Computed values

r²SCAN gives an Ag dopant on a Ni site in Ni₂CoFe₂ (space group I4/mmm) (on 1 of 10 sublattice sites) a density of states N(E) averaged over approximately E_F ± 0.4 eV of 0.819 states/eV per atom, a spin polarisation of the electronic states near the Fermi level of -65.61 %, a total spin moment per cell of 41.91 Bohr magnetons and a largest local spin magnetic moment μ_spin of 2.883 Bohr magnetons.
GGA-PBE predicts that a neutral Bi-site vacancy (site 1 of 2) in FeRuBi₂O₆ (space group R3) (30-atom simulation cell) (remark: not the ground state; doubtful) has a density of states N(E) averaged over approximately E_F ± 0.4 eV of 0.513 states/eV per atom, a spin polarisation of the electronic states near the Fermi level of 11.63 %, a total spin moment per cell of 8.714 Bohr magnetons and a largest local spin magnetic moment μ_spin of 3.552 Bohr magnetons.
PBE+D3 predicts that the neutral H interstitial in fcc gold (27-atom simulation cell) (remark: doubtful) has a density of states N(E) averaged over approximately E_F ± 0.4 eV of 0.299 states/eV per atom.
GGA-PBEsol gives Hf substituting for Ta (6-fold site) in Ta2VN3 (space group P-6) (16.7% Hf) a density of states N(E) averaged over approximately E_F ± 0.4 eV of 0.166 states/eV per atom.
GGA-PBE predicts that CuIrBeLi (space group F4̄3m) has a density of states N(E) averaged over approximately E_F ± 0.4 eV of 0.261 states/eV per atom.
rVV10 predicts that Zn substituting for Al (site 4 of 4) in Al4P3Sb (space group R3m) (1 in 16) has a density of states N(E) averaged over approximately E_F ± 0.4 eV of 0.070 states/eV per atom.
r²SCAN gives a neutral As-site vacancy in CuNaAs (space group P6₃/mmc) (24-atom simulation cell) (remark: doubtful) a density of states N(E) averaged over approximately E_F ± 0.4 eV of 0.389 states/eV per atom.
rev-vdW-DF2 gives a neutral Ge-site vacancy (next to 3 Co and 6 Ti) in Co₃Ti₃Ge₂Si (space group P3) (27-atom simulation cell) a density of states N(E) averaged over approximately E_F ± 0.4 eV of 0.703 states/eV per atom.
r²SCAN predicts that copper thiogallate (space group Pmn2₁) has a density of states N(E) averaged over approximately E_F ± 0.4 eV of 0.033 states/eV per atom.
optB86b-vdW gives a Bi dopant on a Si site (site 4 of 4) in IrTi₃Si₄ (space group Pm) (with 6.25% bismuth) a density of states N(E) averaged over approximately E_F ± 0.4 eV of 0.583 states/eV per atom.
r²SCAN predicts that Ti2NbVO8 (space group P1) has a density of states N(E) averaged over approximately E_F ± 0.4 eV of 0.233 states/eV per atom, a spin polarisation of the electronic states near the Fermi level of 70.76 % and a largest local spin magnetic moment μ_spin of 1.332 Bohr magnetons.
r²SCAN predicts that the neutral C interstitial in R8 germanium (space group R3̄) (32-atom simulation cell) has a density of states N(E) averaged over approximately E_F ± 0.4 eV of 0.158 states/eV per atom.
WC predicts that Hg substituting for Ir in A15 Ti3Ir (space group Pm-3n) (1 in 8) has a density of states N(E) averaged over approximately E_F ± 0.4 eV of 1.289 states/eV per atom.
revTPSS predicts that NbZrCN (space group R3m) has a density of states N(E) averaged over approximately E_F ± 0.4 eV of 0.320 states/eV per atom.
optB86b-vdW predicts that Bi substituting for Ge in WGe2 (space group I4/mmm) (1 in 18) (remark: doubtful: the average over energy may be far from the value at the Fermi level itself, and can even change the other way) has a density of states N(E) averaged over approximately E_F ± 0.4 eV of 0.288 states/eV per atom.
GGA-PBEsol gives 6R-calcium disilicide a density of states N(E) averaged over approximately E_F ± 0.4 eV of 0.196 states/eV per atom.
GGA-PBE gives ordered Zr₀.₂₅Hf₀.₅Ti₀.₂₅N (space group Cm) a density of states N(E) averaged over approximately E_F ± 0.4 eV of 0.364 states/eV per atom and a ZrTi₃N₄–ZrHf₃N₄ mixing energy (C2/m endmembers as reference) of -5.103 meV atom⁻¹.
PW91+SOC predicts that ordered W₀.₅Mo₀.₅B₂ (space group P6̄m2) has a density of states N(E) averaged over approximately E_F ± 0.4 eV of 0.280 states/eV per atom.
GGA-PBE gives a neutral Ti-site vacancy (site 2 of 2) in ordered TiSi₀.₅Ge₀.₅ (space group Pmmm) (32-atom simulation cell) a density of states N(E) averaged over approximately E_F ± 0.4 eV of 0.652 states/eV per atom.
GGA-PBE gives ordered PdSi₀.₇₅Ge₀.₂₅ (space group R3) (remark: doubtful: the average over energy may be far from the value at the Fermi level itself, and can even change the other way) a density of states N(E) averaged over approximately E_F ± 0.4 eV of 0.374 states/eV per atom.
GGA-PBEsol gives As substituting for S (next to 1 Nb and 2 Ta) in a sheet of Ta3NbS8 (1 in 24) a density of states N(E) averaged over approximately E_F ± 0.4 eV of 0.594 states/eV per atom.
GGA-PBE gives SnSi3Ge4 (space group R3m) a density of states N(E) averaged over approximately E_F ± 0.4 eV of 0.076 states/eV per atom.
GFN1-xTB (tight binding) predicts that a neutral Se-site vacancy (next to 3 W) in WNbS₂Se₂ (space group P3m1) (24-atom simulation cell) has a density of states N(E) averaged over approximately E_F ± 0.4 eV of 0.567 states/eV per atom.
GGA-PBEsol predicts that a neutral Ta-site vacancy (6-fold site) in ε-tantalum(III) nitride (space group P6̄2m) (36-atom simulation cell) has a density of states N(E) averaged over approximately E_F ± 0.4 eV of 0.196 states/eV per atom.